DFT results

Task: estimate the r2SCAN+rVV10 result for a free-standing (010) film of 6 cation layers cut from polar orthorhombic (Pca21) Hf0.5Zr0.5O2 (polar axis c, Hf and Zr in alternate planes, 1×2 cell, bare) (remark: not checked against measurements; it may have no barrier to the lower form; only metastable).
Answer: in-plane surface stress normal to the 5.06 Å lattice vector (positive = tensile) 2.37 N/m and magnitude of the shear component of the surface stress along the 5.06 Å axis 0.21 N/m